Simulation summary

We ran PBE0-D3(BJ)//ωB97X-D3(BJ) on gaseous Cu(hfac)2 (name: bis(hexafluoroacetylacetonato)copper) (remark: not checked against measurements) and found that its vertical ionisation energy (VIE) is 9.58 eV, its adiabatic electron affinity (EA_a) is 2.80 eV and its VDE (anion) is 3.91 eV. We ran DD-r²SCAN on N on Si's site next to Sn on Si's site in diamond cubic Si (Fd-3m) (net spin 1 μB at charge 0 and 0 μB at charge -1) (remark: such values missed their lab check) and found that its optical ionization energy (vertical) for electron detrapping from charge -1 is 0.45 eV, its vertical transition energy for radiative hole capture, initial charge state -1 is 0.70 eV and its vertical optical ionization energy, hole to the valence band, initial charge state 0 is 1.11 eV. We ran PBEsol on r²SCAN geometries on tungsten at the silicon position (WSi) in niobium disilicide (P6222) (rich limits set by the pure elements or spontaneous vacancies, ignoring other compounds) (remark: not checked against measurements) and found that its solution energy of W under Nb-rich conditions, relative to bulk W is 1.85 eV and its solution energy of W under Si-rich conditions, relative to bulk W is 2.84 eV. We ran LDA on polar orthorhombic (Pca21) HfO2 with La on 12.5% of the cation sites and compensating vacancies on 3.12% of the O sites, with the dopants filling adjacent cation planes in turn, normal to the polar phase's a axis (stress-free, Hf28La4O62 cell) (remark: not checked against measurements) and found that its K_VRH is 214 GPa and its shear modulus (Voigt–Reuss–Hill average) is 93 GPa. We ran PBEsol on rescaled r²SCAN geometries on a free-standing 0.77 nm diameter [001] nanowire of Al3Hf (I4/mmm) (D022 structure, 24 atoms per repeat, as Al18Hf6) (remark: not checked against measurements; partly reconstructed from the ideal cut) and found that its energy per atom relative to the bulk crystal at 0 K is 1.113 eV atom⁻¹ and its excess energy per unit nominal surface area at 0 K is 2.01 J/m2. When Ta on Hf's site next to interstitial N in monoclinic HfO2 (P21/c) (charge -3, spin 1/2, about C1 symmetry, nucleus: Hf with 7 O at 2.04 to 2.24 Å, 3.48 Å from the atom with the most spin) is calculated with PBEsol on HSE06 geometries (remark: hardly checked against measurements for such a metal; the isotropic part lacks core polarization), the isotropic component of the ¹⁷⁷Hf hyperfine tensor is 9.86 MHz and the ¹⁷⁷Hf dipolar HFC A_dip (A∥ = A_iso + 2A_dip) is -0.25 MHz. When Al(C2H5)2F* → Al(C2H5)F* + C2H5* on D0₂₃ ZrAl3(110) (Al-terminated) is calculated with r²SCAN+rVV10//rev-vdW-DF2 (remark: the same calculation in rev-vdW-DF2 missed its lab check; the top lies below the separated reactants or products), the forward activation barrier from the adsorbed reactant is 0.03 eV and the transition-state energy relative to the gas-phase reactant is -1.92 eV. When (Ca, Zr) co-doped layered hexagonal AlN with 16.7% Ca and 16.7% Zr on the cation sites, layers held flat (clamped to the wurtzite phase's (0001) plane at -2% biaxial strain, one quasi-random Al32Ca8Zr8N48 cell) is calculated with HSE06 on r²SCAN+rVV10 geometries (remark: not checked against measurements), the highest occupied eigenvalue with the wurtzite film's set to zero (anion alignment) is 0.14 eV and the conduction-band edge referenced to that of the wurtzite film, with anion-site alignment is -0.14 eV.